r²SCAN run on monoclinic Cs2H2Te (C2/c, No. 15) (remark: doubtful) finished: hole eff. mass (directional harmonic avg.) = 2.413 m0
LDA run on C7H3IN4 (P21), at 3 GPa finished: hole eff. mass (directional harmonic avg.) = 1.049 m0
r²SCAN run on monoclinic Cd5Mg2STe6 (Cm, No. 8) finished: hole eff. mass (directional harmonic avg.) = 0.320 m0
GGA-PBEsol run on wurtzite MgSe (P63mc, No. 186), -2.25% [11-20] uniaxial strain, lateral dimensions fixed finished: hole eff. mass (directional harmonic avg.) = 0.554 m0, elastic strain energy = 3.021 meV per atom, longitudinal stress in uniaxial tension (+) or compression (−) = -1.617 GPa
GLLB-SC run on monoclinic As2Se3 (C2/m, No. 12) (remark: doubtful) finished: hole eff. mass (directional harmonic avg.) = 0.525 m0
TASK run on rhombohedral B5PAs3Sb (R3m, No. 160), biaxial ε_∥ = +1%, (0001) plane finished: hole eff. mass (directional harmonic avg.) = 0.237 m0
r²SCAN run on tetragonal AgLi2PSe4 (I-42m, No. 121) finished: hole eff. mass (directional harmonic avg.) = 0.958 m0
GGA-PBEsol run on orthorhombic sodium gold oxide (NaAuO2) (Cmcm, No. 63), [010] axis strained uniaxially by +3% (remark: doubtful) finished: hole eff. mass (directional harmonic avg.) = 2.116 m0